Calculated properties

compound & space group & method & computed band gap [eV] \\
\hline
K3BiO4 (potassium bismuth oxide) & P-1 & HISS+SOC & 3.65 \\
CaZnP (calcium zinc phosphide) & C2/m & HSE & 1.14 \\
AgZn4 & C2/m & HSE12s & 0.00 \\
CaSrNH & Imma & MS2 & 1.51 \\